Calculated properties

TiZrSnSiO₈ in P1̄, #2 by DFT (PBE) (remark: doubtful: the cell and its end members may not have kept one structure) -> mixing enthalpy with respect to C2/m TiSn₂SiO₈ and C2/m TiZr₂SiO₈ 12.06 meV/atom